Simulation summary

| formula | space group | method | result |
|---|---|---|---|
| SnInPd2Ba | P4/nmm, tetragonal | DFT (r2SCAN) | quadrupole coupling size (In) 10.0 MHz; highest NQR line (In) 1.67 MHz; field gradient Vzz (Sn) -0.82 ×10²¹ V/m²; field gradient's asymmetry (Sn) 0.00 |
| UBiBa2Se6 | P2_1/c, monoclinic | r²SCAN+rVV10 | quadrupole coupling size (Bi) 50.8 MHz; highest NQR line (Bi) 8.19 MHz |
| TiCoC | P-62m | DFT (r2SCAN) | quadrupole coupling size (Co) 5.66 MHz; highest NQR line (Co) 1.16 MHz |
| palladium diantimonide | Pnnm, orthorhombic | DFT (r2SCAN) | quadrupole coupling size (Sb) 93.5 MHz; highest NQR line (Sb) 28.0 MHz |
| BiRbCl4 | C2/c, monoclinic | r²SCAN+rVV10 | quadrupole coupling size (Bi) 82.9 MHz; highest NQR line (Bi) 13.7 MHz |
| Zr4InAlC2 | P-6m2 | DFT (r2SCAN) | quadrupole coupling size (Al) 19.2 MHz; highest NQR line (Al) 5.77 MHz; field gradient Vzz (C) 0.23 ×10²¹ V/m²; field gradient's asymmetry (C) 0.00 |
| C11H12BrClN2O2 | P-1, triclinic | r²SCAN+rVV10 | quadrupole coupling size (Cl) 4.45 MHz; highest NQR line (Cl) 2.27 MHz |
| Al2Ru2CaB | P4/mmm, tetragonal | DFT (r2SCAN) | quadrupole coupling size (Ru) 99.4 MHz; highest NQR line (Ru) 28.6 MHz; field gradient Vzz (Al) -1.10 ×10²¹ V/m²; field gradient's asymmetry (Al) 0.00; quadrupole coupling size (Al) 3.91 MHz; highest NQR line (Al) 1.17 MHz |